Computed values

compound & symmetry & system & theory & remark & result \\
\hline
the aqueous conversion of [Sn(C6H6O7)(H2O)] (distorted seesaw, singlet, ligand bound by 1 alcohol OH and 2 carboxyl O, protonated at carboxyl O and coordinated alcohol O) to [Sn(C6H6O7)(H2O)] (seesaw, singlet, ligand bound by 1 alcohol O and 2 carboxyl O, protonated at carboxyl O ×2) & - & ligand, in any protonation state: citrate & PBE0-D3(BJ)/SMD//B3LYP-D4 with no outer waters & not checked against measurements & standard Gibbs energy change at 25 °C -3.6 kJ/mol \\
rhombohedral LaAlO3 & R-3c & Ni on Al's site, net spin 1 μB at charge 0 and 2 μB at charge -1 & r²SCAN & this method missed its lab check & transition level above valence band (0/-1) 1.27 eV; transition level below conduction band (0/-1) 3.12 eV \\
non-crystalline In-Ga oxide of metal composition In:Ga = 2:1 & - & Ga atom (bonded to 5 O at 1.89 to 2.00 Å), pristine, quenched model 3 & r²SCAN & such values missed their lab check; a learned potential made the glass & quadrupole coupling C_Q of ⁷¹Ga 15.1 MHz; field-gradient asymmetry η 0.70 \\
niobium nitride (NbN) & Fm$\bar{3}$m, #225 & tensile axis [100], superimposed isotropic tension held at 2 GPa, remaining stresses relaxed, with the hydrostatically expanded crystal as the stress and strain reference & RPBE & in r2SCAN the structure is unstable, or nearly so, even before it's strained & true tensile stress (at 15% tensile strain) 23.0 GPa \\